Calculated properties

Crystal; Case; Method; Remark; Work function of the unfunctionalized surface [eV]
bare Al(111); ordered monolayer of the phosphonic acid C10H6F17O3P (R-PO(OH)2 → RPO3* + H2, R = 1H,1H,2H,2H-perfluorodecyl), 2.42 molecules per nm², 1 per cell; rev-vdW-DF2; not checked against measurements; 4.27